Simulation summary

- ferroelectric NaNO2, under uniaxial strain of +2% in the [010] direction: DFT (PBE) (remark: doubtful) average electron effective mass 3.23 m0
- half-Heusler NiLuSb, (111) biaxial strain, ε_∥ = +3.6%, ε_⊥ = 0: PBE0 calculated E_gap 0.88 eV